Calculated properties

MgIr₂Al in P4/mmm by DFT-r2SCAN → phonon-limited resistivity at 300 K along the most conductive direction (r2SCAN) 2.09 μΩ-cm